First-principles data

YAlO3 (space group P3m1) / MACE-MPA-0 (machine-learned potential) / modulus of rigidity (Hill average): 43.48 GPa / isotropic Young's modulus in the Voigt–Reuss–Hill (VRH) scheme: 111.0 GPa / C11: 259.8 GPa / C12: 105.3 GPa / C13: 29.02 GPa / C33: 73.82 GPa
Sn3Si4C3 (space group R3m), (0001) in-plane biaxial strain of +3% / r2SCAN (remark: doubtful: the k-mesh, or the interpolation on it, may be too coarse; without LO-TO splitting) / ω_max(Γ): 830 cm^-1
Z phase (TaCrN), (001) in-plane biaxial strain of -1.5% / r2SCAN / a-axis lattice constant: 2.950 angstrom / c-axis length: 7.439 angstrom / ρ: 12.67 g/cm3 / nearest-neighbor distance averaged over all atoms: 2.107 angstrom / d_min(Ta–first shell): 2.119 angstrom / distance from Ta to its farthest first-shell neighbor: 2.343 angstrom
Sr2LuWO6 (space group C2/m), +2.25% shear strain between [100] and [010] / r2SCAN / lowest optical phonon frequency at Γ (imaginary shown as negative): 58.23 cm^-1
Ge2SeTe (space group R3m) / LDA / average volume per atom: 25 Å3/atom
Y2BiSbTe6 (space group Pm) / PBEsol (remark: doubtful) / electron effective mass m*: 1.03 m_0
Pb3CdSSe3 (space group R3m) / r2SCAN / formation energy: -0.7 eV atom⁻¹
Ba2CuAgO3 (space group Cm) / rev-vdW-DF2 (remark: doubtful) / hole effective mass (harmonic mean over directions): 3.423 m_0
ordered Hf0.5Zr0.5RuSb (space group P-4m2), uniaxial strain ε = +1.2% along [110] / rVV10 / density of states N(E) averaged over approximately EF ± 0.2 eV: 1.374 states/eV per atom / E(ε) − E(0): 1.216 meV atom⁻¹ / uniaxial stress (+ tensile, − compressive): 1.494 GPa
Sr2PtH4 (space group I4/mmm), (001) in-plane biaxial strain of +1% / PBEsol / E(ε) − E(0): 0.740 meV atom⁻¹ / avg. in-plane stress (+ = tension): 0.965 GPa
ordered PbS0.8Te0.2 (space group R-3m), biaxially strained by +2% in the (11-20) plane, cell otherwise fixed / PET-OMat-S (machine-learned potential) / lowest optical phonon frequency at Γ (imaginary shown as negative): -54.91 cm^-1
CaScZn4 (space group F-43m) / LDA / average volume per atom: 17 Å3/atom